crystal & system & functional & remark & result \\
\hline
dissociation of adsorbed MoOCl$_{3}$ into adsorbed MoOCl$_{2}$ and Cl on C$_{2}$H$_{5}$-precovered Mo(110) (3.6 C$_{2}$H$_{5}$ per nm²) & slab cell with a surface area of 1.12 nm² & harmonic transition-state theory on RPBE//rev-vdW-DF2 & it may split as it lands; the layer rearranges into a higher form than its reference, and a lower one may exist; may be too fast, as any rise to the separated fragments isn't counted; further bonds break past the saddle & log10 of the forward rate constant in s⁻¹ (200 °C) 10.4; log10 of the forward rate constant in s⁻¹ (300 °C) 10.7; log10 of the forward rate constant in s⁻¹ (400 °C) 10.9 \\
decomposition of AlH$_{3}$(N(CH$_{3}$)$_{3}$)* into AlH$_{2}$(N(CH$_{3}$)$_{3}$)* and H* on Ru(0001) with a preadsorbed Cl layer of 5.9 nm⁻² & slab cell with a surface area of 1.02 nm² & harmonic transition-state theory on rev-vdW-DF2 & this method missed its lab check on clean surfaces' barriers; no saddle, as the path falls straight to the products; may be too fast, as any rise to the separated fragments isn't counted & log10 of the forward rate constant in s⁻¹ (200 °C) 12.3; log10 of the forward rate constant in s⁻¹ (300 °C) 12.2; log10 of the forward rate constant in s⁻¹ (400 °C) 12.2; log10 of the reaction probability per collision from the gas (300 °C, if the layer doesn't block it) 0.0 \\